DFT results

At the RPBE-D3//r²SCAN+rVV10 level, C2H6 adsorbed on dried amorphous SiO2, with strained, exposed Si and 1.4 free OH per nm² (coverage 0.69 per nm², intact) (remark: the same calculation in r2SCAN+rVV10 missed its lab check; one small patch, and a learned potential made the glass; the surface is metastable, as it has a lower form) shows an adsorption energy E_ads (negative = exothermic) of -0.32 eV.